Calculated properties

At the hybrid DFT (HSE06) level, Nb2O5 (niobia) [P2, #3] shows a calculated bandgap energy of 3.8 eV. Measurements on Nb2O5 (orthorhombic, Pbam) find a band gap of 3.5 eV.